Calculated properties

| formula | case | functional | remark | result |
|---|---|---|---|---|
| amorphous Al2O3 with 7.2 OH/nm² | reaction Mo(CO)6 → Mo(CO)5* + CO at a full inhibitor layer of butyl(dimethylamino)dimethylsilane (bound by SiMe2(nBu)(NMe2) + H* → SiC6H15* + C2H7N; 2.7 per nm²), less one molecule per cell,, slab cell with a surface area of 1.11 nm² | rev-vdW-DF2//r2SCAN+rVV10 | not checked against measurements; one patch of a glass that a learned potential made; the reference layer relaxed to a lower form; the slab has a lower form | transition-state level, with the zero of energy at the separated reactants 1.42 eV; ΔE‡ (from the adsorbed state) 1.82 eV; energy of the adsorbed products relative to the separated reactants 0.56 eV; energy of the separated products relative to the separated reactants 0.70 eV |
| amorphous SiO2 with 4.1 OH/nm² | reaction O-[C5H13O2Si]* + Hf(NMe2)4 → O-Hf(NMe2)3* + [C5H13O2Si]NMe2 (Hf(NMe2)4 = tetrakis(dimethylamido)hafnium) at a full inhibitor layer of trimethoxy(propyl)silane (bound by Si(nPr)(OMe)3 + H* → SiC5H13O2* + CH4O; 2.8 per nm²), slab cell with a surface area of 1.45 nm² | r2SCAN+rVV10 | not checked against measurements; one patch of a glass that a learned potential made; the slab has a lower form | transition-state level, with the zero of energy at the separated reactants 1.93 eV; ΔE‡ (from the adsorbed state) 2.62 eV; energy of the adsorbed products relative to the separated reactants 0.80 eV; energy of the separated products relative to the separated reactants 0.13 eV |
| TiN(111), with a full layer of O in the places of the next N, and H on one O in three | reaction O-[C5H13O2Si]* + Ru(EtCp)2 → O-Ru(EtCp)* + [C5H13O2Si]EtCp (Ru(EtCp)2 = bis(ethylcyclopentadienyl)ruthenium) at a full inhibitor layer of trimethoxy(propyl)silane (bound by Si(nPr)(OMe)3 + H* → SiC5H13O2* + CH4O; 1.8 per nm²), 1.62 nm² cell | r2SCAN+rVV10 | not checked against measurements; a surface atom is drawn up, over an unknown barrier; from a constrained structure, not a true saddle; other bonds change too | transition-state level, with the zero of energy at the separated reactants 5.37 eV; ΔE‡ (from the adsorbed state) 6.21 eV |
| β-Si3N4(0001) with 6.0 OH and 6.0 NH per nm² | reaction O-[C4H12NSi]* + Hf(NMe2)4 → O-Hf(NMe2)3* + [C4H12NSi]NMe2 (Hf(NMe2)4 = tetrakis(dimethylamido)hafnium) at a full inhibitor layer of bis(dimethylamino)dimethylsilane (bound by SiMe2(NMe2)2 + H* → SiC4H12N* + C2H7N; 2.0 per nm²), 1.50 nm² cell | ωB97M-V//r2SCAN+rVV10 | not checked against measurements; from a constrained structure, not a true saddle; the slab has a lower form | transition-state level, with the zero of energy at the separated reactants 2.46 eV; ΔE‡ (from the adsorbed state) 3.10 eV |